DFT results

Br3OW (Immm) by HSE06, on the structure from r2SCAN, of the electrons alone, at long wavelengths -> n (HSE06) 2.271, optical birefringence from the HSE06 hybrid functional 0.443
NeP12Rh4 (Im-3) by r2SCAN -> formation enthalpy -0.62 eV per atom
LaLuO2Te (P4/nmm) by r2SCAN+rVV10 -> formation enthalpy -3.24 eV per atom
SbO(PO4) (C2/c) by HSE06 -> calculated lowest direct bandgap 4.94 eV
HLiPd (P4/mmm), element: Pd by a learned potential, harmonic, on a structure that the potential relaxed and DFT didn't -> minimum optical mode frequency at Γ from a machine-learning force field (MLFF, imaginary modes negative) 317 cm-1, ML-potential frequency of the top Gamma-point phonon excluding the LO shift 1578 cm-1, lowest phonon frequency at cell-doubling wavevectors from a machine-learning potential (negative if imaginary) 82 cm-1, MLIP minimum phonon frequency ω_min (negative if imaginary, otherwise 0) 0 cm-1, MLIP maximum phonon frequency 1728 cm-1, average vibrational frequency calculated with a machine-learned force field 497 cm-1
Be2F4P2Sr3 (I4/mmm), temperature: 300 by Boltzmann equation in PET-OMAD (on a structure that the potential relaxed and DFT didn't) -> mean LTC at room temperature (phonon Boltzmann equation, machine-learned force field) 6.10 W/mK, lattice thermal conductivity along the most conductive direction at room temperature from the Boltzmann transport equation with a machine-learned potential 8.00 W/mK, phonon thermal conductivity κph in the direction where it is lowest, from the Boltzmann equation with an ML potential at room temperature 2.40 W/mK, anisotropy factor κ_lat(max)/κ_lat(min) at room temperature from the BTE with MLIP force constants 3.38, average lattice thermal conductivity without isotope scattering at room temperature from the Boltzmann transport equation with a machine-learned interatomic potential 6.20 W/mK, mode-averaged relative phonon linewidth ⟨Γ/ω⟩ (MLFF + BTE, 300 K) 1.7 %
Cl4K2Zn (Pnma) by r2SCAN+rVV10 -> formation enthalpy -1.96 eV per atom
InGa3AsP3 (Amm2) by r2SCAN+rVV10 -> calculated density 4.64 g/cc, E_compound − E_competing phases 62 meV/atom, cohesive energy of the solid 3.59 eV per atom
CaMg2Sb2 (P-3m1) by r2SCAN -> calculated band gap 1.20 eV
F3Sb (R-3) by r2SCAN+rVV10 -> formation enthalpy -2.48 eV per atom; vs lab value: F3Sb (orthorhombic, Ama2): formation enthalpy = -2.372 eV/atom (298 K)
In4Pt3 (P4/mmm) by r2SCAN -> width of the photon-energy interval showing hyperbolic behaviour 0.00 eV, C*ab 7, CIE 1976 lightness (L*) 78, a* 2, CIE b* 6, lowest principal plasma energy 6.46 eV
Cu3MgS8 (P21) by r2SCAN -> calculated density 3.84 g/cc, E_compound − E_competing phases 45 meV/atom, cohesive energy of the solid 3.47 eV per atom, total DOS at the Fermi energy 0.41 per eV per atom
BCl3H4Li4 (Cmc21) by r2SCAN -> high-frequency relative permittivity 2.43, frequency of the lowest Γ-point optical mode 42 cm-1, highest Γ-point phonon frequency including LO–TO splitting 2483 cm-1
N13Si10 (P-6) by r2SCAN+rVV10 -> calculated Kane energy parameter of the lowest vertical band-to-band transition 0.07 eV
InNaS2 (R-3m) by HSE06 -> formation enthalpy -1.00 eV per atom
AlInS3 (Cc) by HSE06+D3 -> calculated band gap 2.97 eV
alpha-AlNaO2 by HSE06 -> calculated band gap 6.95 eV
NaPb2S4Sb (Fmm2) by r2SCAN -> lightest principal electron mass 0.23 m_e, electron effective mass in the heaviest direction 2.54 m_e, electron DOS mass 0.56 m_e, interband spacing to the next-higher band at the electron band edge 0.38 eV, minimum energy separation to the next conduction band for states near the CBM 0.25 eV, smallest principal effective mass of holes 0.18 m_e
As4Be2Ca3 (C2/m), temperature: 300 by Boltzmann equation in PET-MAD, on a structure that the potential relaxed and DFT didn't -> mean LTC at room temperature (phonon Boltzmann equation, machine-learned force field) 3.19 W/mK, lattice thermal conductivity along the most conductive direction at room temperature from the Boltzmann transport equation with a machine-learned potential 4.10 W/mK, phonon thermal conductivity κph in the direction where it is lowest, from the Boltzmann equation with an ML potential at room temperature 2.37 W/mK, anisotropy factor κ_lat(max)/κ_lat(min) at room temperature from the BTE with MLIP force constants 1.73, average lattice thermal conductivity without isotope scattering at room temperature from the Boltzmann transport equation with a machine-learned interatomic potential 3.20 W/mK, mode-averaged relative phonon linewidth ⟨Γ/ω⟩ (MLFF + BTE, 300 K) 2.1 %
CaCuH3 (Pm-3m) by PBEsol -> electron-phonon-coupling-weighted log-average phonon energy 72.4 meV, λ × mean-squared phonon energy 1616 meV²
Cu2KO4Y (P4/mmm) by r2SCAN -> total magnetic moment per atom 0.00 μ_B/atom
Cl4Hg5 (C2/m) by r2SCAN+rVV10 -> volume 26.9 Å³ per atom
tetradymite-type Hf2PTe2 (R-3m) by r2SCAN+rVV10 -> volume 24.7 Å³ per atom
CsP2PtTl (Cmcm) by r2SCAN+rVV10 -> total magnetic moment per atom 0.00 μ_B/atom